Computed values

Crystal & Case & Theory & Remark & Energy change from the stoichiometric interface (relative to O2 and F2 at 0 K, uncorrected) [eV per O replaced] \\
\hline
(001)-oriented polar orthorhombic Hf0.5Zr0.5O2 (space group Pca2_1) between short-circuited oxygen-terminated IrO2(100) electrodes & 8 cation planes thick, ordered alloy, rutile IrO2 strained to fit the film, abrupt single-domain model, polarization counted from cubic fluorite, with 1/2 O removed and 1/2 F added for each outermost cation at its top interface, polarized toward the top interface & PBEsol on r2SCAN+rVV10 geometries & not checked against measurements; an electrode reconstructed; the film became distorted at an interface; the reference film became distorted at an interface; includes any change in the interface's reconstruction & -0.65 \\
short-circuited RuAl(110)/Hf0.5Zr0.5O2(001)/RuAl(110) capacitor with a ferroelectric Pca2_1 film & 8 cation planes thick, ordered alloy, CsCl-type RuAl strained to fit the film, abrupt single-domain model, polarization counted from cubic fluorite, with 1/2 O removed and 1/2 F added for each outermost cation at its top interface, polarized away from the top interface & spin-polarized r2SCAN+rVV10 on geometries relaxed without spin & not checked against measurements; includes any change in the interface's reconstruction & 0.17 \\